Q: What does PBEsol give for TiSiC2 (R3m) (+2% biaxial strain in the (0001) plane, other dimensions held)?
A: The mean distance to the closest neighbouring atom is 1.951 Å, the minimum first-shell coordination distance d_min of C is 1.916 Å and the longest center-to-vertex distance in the C coordination polyhedron is 2.081 Å.

Task: estimate the PBEsol result for GaAl2P3 (I-4m2) (on the lattice of GaAl2As3).
Answer: mean distance to the closest neighbouring atom 2.457 Å and average nearest-neighbor distance at the 4-coordinate P site 2.458 Å

Q: What does r2SCAN give for antifluorite magnesium silicide ((110) biaxial strain, ε∥ = +1%, ε⊥ = 0)?
A: The mean distance to the closest neighbouring atom is 2.750 Å, the minimum first-shell coordination distance d_min of Mg is 2.750 Å and the longest center-to-vertex distance in the Mg coordination polyhedron is 2.766 Å.

Task: estimate the PBEsol result for TiAgCu2 (I-4m2) (on the lattice of TiAgAl2).
Answer: mean distance to the closest neighbouring atom 2.748 Å and average nearest-neighbor distance at the 12-coordinate Cu site 2.830 Å